Simulation summary

crystal; symmetry; case; theory; remark; aluminum-27 A-tensor principal value closest to zero [MHz]; intermediate-magnitude principal component of A(²⁷Al) [MHz]; aluminum-27 A-tensor principal value with the largest magnitude [MHz]
wurtzite aluminum nitride; -; zirconium incorporated on the aluminum sublattice complexed with yttrium incorporated on the aluminum sublattice, charge 0, spin 1/2, about Cs symmetry, nucleus: Al with 4 N at 1.84 to 1.90 Å, 5.59 Å from the atom with the most spin, mean of 2 alike; HSE06 hybrid DFT; "rough, as it's sensitive to the k-mesh; the isotropic part lacks core polarization"; 3.71; 3.79; 4.49
α-aluminium oxide; #167; cadmium incorporated on the aluminum sublattice, charge +1, spin 1, about C3 symmetry, nucleus: Al with 6 O at 1.82 to 1.96 Å, 1.9 Å from the atom with the most spin, mean of 3 alike; HSE06 hybrid DFT; the isotropic part lacks core polarization; -5.76; -6.16; -6.74